DFT results

Calculations on the Si_Hf defect in ZrHfO4 (No. 7) (M_tot = 1 μ_B at q = +1, M_tot = 0 μ_B at q = 0) with HSE06 (remark: it has rearranged away from the named sites; the host also self-traps holes; such energies were too low in their lab check) yield an E_opt (vertical), hole photoionization to the valence band from charge +1 of 2.64 eV.

Calculations on the Zn_Ti defect in anatase TiO2 (No. 141) (M_tot = 2 μ_B at q = +2, M_tot = 1 μ_B at q = +1) with HISS (remark: the same atoms are lower as another defect; the host also self-traps holes; such values missed their lab check) yield an E_opt (vertical), hole photoionization to the valence band from charge +2 of 2.79 eV.

With HISS, we obtain for C on La's site in hexagonal La2O3 (P-3m1) (net spin 1 μB at charge -4 and 0 μB at charge -5) (remark: the same atoms are lower as another defect; an unsure charge correction; such values missed their lab check) a vertical absorption energy for exciting an electron from the defect at charge -5 to the conduction band of 1.94 eV.

Calculations on W on Hf's site in HfO2 (Pca21) (net spin 2 μB at charge 0 and 3 μB at charge -1) with HISS (remark: a lower electronic state was found; such values missed their lab check) yield a vertical absorption energy for exciting an electron from the defect at charge -1 to the conduction band of 3.01 eV, an Eem^vert (h⁺ capture, initial q = -1) of 3.96 eV and an E_opt (vertical), hole photoionization to the valence band from charge 0 of 6.97 eV.